DFT results

Calculations on a neutral N vacancy (site 2 of 4) in InAlN2 (Pmn21) (32-atom cell, from the pure elements) with r2SCAN+D4 (remark: doubtful) yield a defect formation energy of 2.56 eV.
With r2SCAN+SOC, we obtain for Cu_{Zr}^0 (next to 3 C) in Zr4CuC2 (Cmcm) (28-atom cell, μi = μi(pure element)) (remark: doubtful: it includes the strain energy of another functional's geometry) a defect formation energy of 2.93 eV.